crystal & symmetry & system & method & remark & result \\
\hline
Sn$_2$PbCaO$_6$ & Pmm2 & fixed CaPbZr$_2$O$_6$ cell & mBJ & - & reciprocal of the direction-averaged inverse hole effective mass 2.721 m₀ \\
InGa5N6 & Cm & +1% uniaxial strain along [100] & GLLB-SC & - & reciprocal of the direction-averaged inverse hole effective mass 0.468 m₀ \\
BST 50/50 & I4mm & +1.2% isotropic strain within the (001) plane & DFT (PBE) & doubtful & reciprocal of the direction-averaged inverse hole effective mass 1.213 m₀ \\
CdZn4S5 & R3m & +2% uniaxial strain along [0001] & DFT-LDA & - & reciprocal of the direction-averaged inverse hole effective mass 0.519 m₀ \\
Ga$_3$PAs$_2$ & Cm & -1.2% [001] uniaxial strain & DFT (PBE) & - & reciprocal of the direction-averaged inverse hole effective mass 0.119 m₀; energy relative to the unstrained structure 1.042 meV per atom; uniaxial tensile stress (negative in compression) -1.149 GPa \\
ZnSiSe$_3$ & Cm & at a pressure of 0.5 GPa & optB88-vdW & - & reciprocal of the direction-averaged inverse hole effective mass 0.525 m₀ \\
Cd$_5$S$_4$Se & R3m & at a pressure of 6 GPa & DFT (PBE) & - & reciprocal of the direction-averaged inverse hole effective mass 0.334 m₀ \\
Al$_2$AsSb & P3m1 & - & PW91 & - & reciprocal of the direction-averaged inverse hole effective mass 0.233 m₀ \\